First-principles data

Formula, Case, Theory, Remark, Difference in gas-referenced transition-state energy between the covered and clean surfaces (covered − clean) [eV]
dissociation of adsorbed MoOCl4 into adsorbed MoCl4 and O on B-precovered Mo(110) (23.2 B atoms per nm²), slab cell with a surface area of 1.12 nm², r2SCAN+rVV10//rev-vdW-DF2, the same calculation in rev-vdW-DF2 missed its lab check on clean surfaces' barriers; an earlier saddle may be higher; it binds differently on the clean surface, 5.20
the reaction Ir(MeCp)(chd)* → Ir(cyclo[CH2CHCHCHCHCH])(MeCp)* + H* on Ir(111) precovered with 1.2 (MeCp) per nm², "1.61 nm² cell, chd: 1,3-cyclohexadiene", r2SCAN+rVV10//rev-vdW-DF2, the same calculation in rev-vdW-DF2 missed its lab check on clean surfaces' barriers; it binds differently on the clean surface, 0.25
scission of surface-bound Ru(PF3)5 into surface-bound Ru(PF3)4 and PF3 on Ru(0001) predosed with O to 7.5 atoms/nm², slab cell with a surface area of 1.59 nm², rev-vdW-DF2, this method missed its lab check on clean surfaces' barriers; the clean surface's cell may differ in width; the clean surface's value is doubtful, 0.37
the reaction Rh(acac)(cod)* → Rh(cod)* + acac* on Rh(111) precovered with 10.2 H per nm², "1.57 nm² cell, acac: acetylacetonate, cod: 1,5-cyclooctadiene", rev-vdW-DF2, this method missed its lab check on clean surfaces' barriers; DFT didn't follow the whole path; the clean surface's value is doubtful, 0.36